Relaxed structures from a DFT study of the aqueous cleavage of the Al-N bond of AlCl2(H2O)-NHAl(OH)2(H2O) (a cluster model of AlN) by HCl; 3 further explicit waters, its parts already together

They can include metastable forms and fragments. Learned potentials proposed many of the starting structures.

The reactants' complex (2 Al, 3 Cl, 14 H, 1 N and 7 O atoms, singlet), relaxed in B3LYP-D4 in a continuum of water:
27
pbc="F F F"
O -1.365 -0.246 -0.564
Al 0.049 -1.392 -0.292
O -0.04 -3.055 -0.825
O -0.638 -1.925 1.426
N 1.569 -0.552 0.572
Al 1.919 1.305 0.38
O 1.628 1.644 -1.321
Cl 0.548 2.406 1.658
Cl 3.955 1.74 0.961
Cl -3.82 0.247 1.116
O -1.378 0.012 2.987
O 0.828 -0.777 -1.996
O -1.014 1.917 -1.953
H -1.28 0.596 -1.126
H 0.264 -3.259 -1.718
H -1.329 -2.607 1.438
H -0.907 -1.205 2.09
H 1.555 -0.785 1.571
H 2.243 2.2 -1.822
H -0.049 2.006 -1.759
H -2.225 0.204 2.51
H -0.792 0.752 2.743
H 0.304 -0.889 -2.805
H 1.173 0.162 -1.984
H 2.402 -1.037 0.211
H -1.437 2.682 -1.534
H -2.163 -0.143 0.035

The products' complex (2 Al, 3 Cl, 14 H, 1 N and 7 O atoms, singlet), relaxed in B3LYP-D4 in a continuum of water:
27
pbc="F F F"
O -0.436 -0.176 1.012
Al -1.307 -0.159 -0.573
O -2.357 -1.523 -0.705
O -2.049 1.398 -0.823
N 0.113 -0.238 -1.876
Al 0.869 -3.694 0.869
O 0.553 -2.335 1.931
Cl -0.983 -4.506 0.059
Cl 2.081 -2.936 -0.766
Cl 1.929 -5.281 1.889
O -0.279 3.334 -0.243
O 1.76 2.163 -1.684
O 0.791 1.956 1.832
H 0.058 0.637 1.369
H -2.014 -2.403 -0.485
H 1.097 2.687 -1.176
H -2.927 1.563 -0.452
H 0.704 -1.068 -1.735
H -0.239 -0.29 -2.838
H 0.165 -2.516 2.8
H 0.743 0.589 -1.829
H -0.03 -1.037 1.396
H -0.621 4.237 -0.318
H 2.492 2.023 -1.065
H -1.025 2.716 -0.475
H 0.486 2.251 2.703
H 0.425 2.609 1.184

An intermediate (2 Al, 3 Cl, 14 H, 1 N and 7 O atoms, singlet), relaxed in B3LYP-D4 in a continuum of water:
27
pbc="F F F"
O -1.561 0.098 0.794
Al -1.376 0.23 -1.015
O -2.686 -0.633 -1.753
O -1.131 1.933 -1.349
N 0.227 -0.622 -1.596
Al 1.535 -1.419 -0.418
O 2.443 0.342 -0.486
Cl 3.252 -2.361 -1.423
Cl 0.22 -3.366 -0.357
Cl 1.746 -1.41 1.806
O 1.105 2.555 -0.069
O -1.941 -2.308 1.701
O 0.162 1.405 2.234
H -0.925 0.618 1.394
H -3.595 -0.416 -1.506
H -1.658 -2.428 2.621
H -1.854 2.547 -1.158
H 0.715 0.053 -2.198
H 3.286 0.416 -0.013
H 1.947 1.207 -0.32
H -0.075 -1.37 -2.229
H -1.73 -0.811 1.208
H 1.516 3.397 -0.314
H -1.262 -2.771 1.161
H 0.264 2.462 -0.605
H 0.566 1.963 1.527
H 0.811 0.688 2.366

An intermediate (2 Al, 3 Cl, 14 H, 1 N and 7 O atoms, singlet), relaxed in B3LYP-D4 in a continuum of water:
27
pbc="F F F"
O -1.544 0.804 -0.245
Al 0.5 -1.713 0.346
O -1.258 -1.729 -0.001
O 0.18 -1.648 2.353
N 1.146 0.092 0.493
Al 0.013 1.709 0.521
O -1.21 3.305 0.509
Cl 1.68 3.016 1.446
Cl -0.912 1.202 2.647
Cl 0.61 2.372 -1.674
O 1.544 -3.113 0.548
O 0.82 -1.818 -1.578
O -0.446 -0.181 -3.187
H -1.533 -0.22 -0.205
H -1.835 -1.98 0.733
H -0.278 -0.821 2.643
H -0.303 -2.389 2.754
H 1.728 0.163 1.334
H -1.669 3.482 1.349
H -1.787 1.058 -1.148
H -0.142 -0.224 -4.107
H 1.753 -3.377 1.453
H 0.34 -1.207 -2.219
H 1.742 -1.875 -1.873
H 1.806 0.255 -0.274
H -0.138 0.69 -2.852
H -0.81 4.147 0.234

An intermediate (2 Al, 3 Cl, 14 H, 1 N and 7 O atoms, singlet), relaxed in B3LYP-D4 in a continuum of water:
27
pbc="F F F"
O -1.523 0.862 -0.252
Al 0.498 -1.692 0.347
O -1.265 -1.664 0.017
O 0.201 -1.645 2.353
N 1.176 0.103 0.496
Al 0.051 1.725 0.503
O -1.143 3.331 0.505
Cl 1.684 3.084 1.398
Cl -0.834 1.192 2.659
Cl 0.687 2.308 -1.717
O 1.524 -3.11 0.528
O 0.797 -1.802 -1.578
O -0.471 -0.196 -3.214
H -1.527 -0.165 -0.191
H -1.84 -1.916 0.752
H -0.239 -0.808 2.649
H -0.299 -2.379 2.748
H 1.749 0.167 1.343
H -2.039 3.21 0.866
H -1.722 1.094 -1.173
H -0.185 -0.272 -4.137
H 1.737 -3.381 1.43
H 0.31 -1.205 -2.227
H 1.714 -1.873 -1.885
H 1.843 0.253 -0.266
H -0.118 0.668 -2.902
H -0.768 4.11 0.949

The products' complex (2 Al, 3 Cl, 14 H, 1 N and 7 O atoms, singlet), relaxed in B3LYP-D4 in a continuum of water:
27
pbc="F F F"
O -1.999 1.712 0.769
Al -1.341 2.653 -0.566
O -0.945 1.501 -1.835
O -2.159 4.111 -1.03
N 0.337 3.261 0.192
Al 0.657 -1.281 0.604
O -0.488 -0.152 1.634
Cl 2.136 0.458 0.061
Cl -0.838 -3.11 0.781
Cl 1.768 -1.826 2.542
O -0.345 -0.831 -0.982
O 1.809 -2.428 -0.482
O 1.701 -4.964 0.239
H -2.915 1.403 0.726
H -0.494 1.791 -2.64
H 2.716 -2.101 -0.598
H -2.972 4.062 -1.55
H 0.825 3.935 -0.409
H 0.227 3.711 1.107
H -0.165 0.116 2.508
H 0.98 2.462 0.321
H -1.098 0.589 1.267
H -0.535 0.116 -1.326
H 1.866 -3.406 -0.257
H -1.155 -1.354 -1.1
H 0.775 -4.836 0.525
H 1.651 -5.591 -0.5

The reactants' complex (2 Al, 3 Cl, 14 H, 1 N and 7 O atoms, singlet), relaxed in B3LYP-D4 in a continuum of water:
27
pbc="F F F"
O -1.085 0.307 -1.205
Al -0.325 1.008 0.447
O 0.343 1.553 2.255
O -0.69 2.71 0.05
N 1.534 1.079 -0.281
Al 2.271 -0.275 -1.368
O 1.625 -1.795 -0.751
Cl 1.652 0.081 -3.419
Cl 4.44 -0.263 -1.254
Cl -2.543 -2.376 1.327
O -2.11 0.675 1.293
O 0.057 -0.79 1.083
O -1.01 -2.285 -1.542
H -1.087 -0.685 -1.403
H 0.338 0.894 2.969
H -0.038 2.369 2.621
H -1.609 3.006 0.073
H 1.595 1.974 -0.779
H 2.209 -2.553 -0.609
H -0.054 -2.321 -1.308
H -2.43 -0.267 1.318
H -2.849 1.202 0.948
H 0.689 -1.302 0.496
H -0.706 -1.4 1.257
H 2.153 1.204 0.528
H -1.484 -2.524 -0.717
H -0.886 0.775 -2.03
